First-principles data

r2SCAN meta-GGA predicts that Th$_{2}$CuAuAl$_{6}$ in #99 has a real permittivity ε′ at 633 nm of -2.2 and an absorptive part ε$_2$ of the complex permittivity for 633 nm light of 23.
r2SCAN meta-GGA gives tetragonal OsNdSi$_3$ in I4mm a real permittivity ε′ at 633 nm of 4.5 and an absorptive part ε$_2$ of the complex permittivity for 633 nm light of 24.
r2SCAN meta-GGA gives iron cobalt germanide (FeCoGe₄) in Cmmm a real permittivity ε′ at 633 nm of 21 and an absorptive part ε$_2$ of the complex permittivity for 633 nm light of 11.
r2SCAN meta-GGA predicts that L12 Mn3Rh in Pm-3m has a real permittivity ε′ at 633 nm of 1.2 and an absorptive part ε$_2$ of the complex permittivity for 633 nm light of 28.